PET-OMAD-S (machine-learned potential) predicts that triclinic Hg4Mg2Se3S3 [P1] (remark: without LO-TO splitting) has a top zone-centre optical mode of 346 cm-1.

hybrid DFT (HSE06) predicts that monoclinic Pt2RbKCs2C4 [Cm] (remark: without LO-TO splitting) has a top zone-centre optical mode of 1890 cm-1.

r²SCAN+D3(BJ) gives Pt5Se6Te4 [P3m1] (at 1 GPa) (remark: without LO-TO splitting) a top zone-centre optical mode of 209 cm-1.

DFT (r2SCAN) predicts that tetragonal CaAu2SiTe4 [I-42m] (remark: without LO-TO splitting) has a top zone-centre optical mode of 337 cm-1.